Simulation summary

PBEsol gives a sheet of Sb2SeTe2 (+2% uniaxial strain along a shortest lattice vector) a hole conductivity effective mass (directional harmonic mean) of 0.496 m₀.
PBE+U predicts that LiMn2N2F2 (Cm, #8) (biaxially strained by -0.5% in the (001) plane) (remark: not the ground state; doubtful) has a hole conductivity effective mass (directional harmonic mean) of 6.707 m₀.
PBE predicts that HfZr2TiO8 (C222, #21) (biaxially strained by -1% in the (001) plane) (remark: doubtful) has a hole conductivity effective mass (directional harmonic mean) of 2.734 m₀.
GFN1-xTB (tight binding) predicts that SnSi5Ge6 (Pm, #6) (+1.6% strain along [100], no Poisson relaxation) (remark: doubtful: the gap is so narrow that the bands may be inverted) has a hole conductivity effective mass (directional harmonic mean) of 0.148 m₀.
PBEsol gives ScAl3O6 (R3) a hole conductivity effective mass (directional harmonic mean) of 1.181 m₀.
PBEsol predicts that Cd7S5Se2 (I-4m2) (+1.12% shear strain between [001] and [110]) has a hole conductivity effective mass (directional harmonic mean) of 0.248 m₀, an elastic strain energy of 0.239 meV per atom and a shearing stress of 0.273 GPa.
PBEsol predicts that InSc3O6 (Cm, #8) has a hole conductivity effective mass (directional harmonic mean) of 2.728 m₀.
PBEsol predicts that TlNaH2O2 (Pm, #6) has a hole conductivity effective mass (directional harmonic mean) of 0.760 m₀.